DFT results

r²SCAN predicts that LiCa2Cd [Fm-3m] has a density of 2.85 g/cm³, an energy above competing phases of -3 meV/atom, a cohesive energy of 1.91 eV/atom and a states at Fermi level of 0.90 per eV per atom.

r2SCAN+rVV10 gives Sc2ClF5 [P2/m] a density of 2.55 g/cm³, an energy above competing phases of 32 meV/atom and a cohesive energy of 5.73 eV/atom.

r2SCAN+rVV10 gives KCoTaCl7 [P42/mmc] a density of 3.69 g/cm³, an energy above competing phases of 107 meV/atom, a cohesive energy of 3.89 eV/atom and a states at Fermi level of 0.63 per eV per atom.

Experiment gives LuCl3 (C2/m) a density of 3.98 g/cm³ (given as specific gravity). r2SCAN+rVV10 predicts that lutetium trichloride (LuCl3) [P63/m] (non-spin-polarized) has a density of 4.84 g/cm³ and a cohesive energy of 4.71 eV/atom.

r2SCAN+U predicts that RaMn2ThO6 [P4/mmm] has a density of 8.79 g/cm³, an energy above competing phases of 76 meV/atom and a states at Fermi level of 0.12 per eV per atom.

In the lab, V3B2 (P4/mbm) shows a density of 5.75 g/cm³ (tetragonal, theoretical (X-ray) density). r²SCAN gives V3B2 [P4/mbm] a density of 5.93 g/cm³, an energy above competing phases of -61 meV/atom, a cohesive energy of 6.08 eV/atom and a states at Fermi level of 0.31 per eV per atom.

r2SCAN+rVV10 gives K2Te5 [C2/m] a density of 4.64 g/cm³, an energy above competing phases of -8 meV/atom and a cohesive energy of 2.67 eV/atom.

As measured, Y2Si2O7 (β, C2/m) has a density of 4.02 g/cm³ (theoretical (X-ray) density). r²SCAN predicts that YPS (Y2Si2O7) [P21/c] has a density of 4.54 g/cm³, an energy above competing phases of 31 meV/atom and a cohesive energy of 6.88 eV/atom.

r2SCAN+rVV10 gives Na2PtI6 [R3] a density of 5.29 g/cm³, an energy above competing phases of 19 meV/atom and a cohesive energy of 2.63 eV/atom.

As measured, LaMnO3 (Pnma) has a density of 6.89 g/cm³ (pseudocubic distorted perovskite, calculated from crystal structure). r2SCAN+U+rVV10 gives lanthanum manganese oxide (LaMnO3) [Pnma] a density of 6.69 g/cm³ and a states at Fermi level of 0.09 per eV per atom.

r²SCAN gives Th3Ir2AuAl3 [P-62m] (non-spin-polarized) a density of 11.78 g/cm³, a cohesive energy of 6.05 eV/atom and a states at Fermi level of 0.31 per eV per atom.

r2SCAN+rVV10 predicts that Cs3Br [Pm-3m] (non-spin-polarized) has a density of 2.16 g/cm³, a cohesive energy of 1.86 eV/atom and a states at Fermi level of 0.699 per eV per atom.

r2SCAN+U predicts that LiCdCoF6 [C2/c] has a density of 4.54 g/cm³ and an energy above competing phases of 9 meV/atom.

r²SCAN gives Ti5ZnSb2 [I4/mcm] a density of 6.48 g/cm³, an energy above competing phases of -26 meV/atom, a cohesive energy of 4.25 eV/atom and a states at Fermi level of 0.69 per eV per atom.

r2SCAN+rVV10 predicts that cubic double perovskite Ba2YBiO6 has a density of 7.03 g/cm³, an energy above competing phases of 7 meV/atom and a cohesive energy of 5.56 eV/atom.

r2SCAN+rVV10 predicts that CsHg2 [Imma] has a density of 8.23 g/cm³, an energy above competing phases of -31 meV/atom, a cohesive energy of 1.04 eV/atom and a states at Fermi level of 0.62 per eV per atom.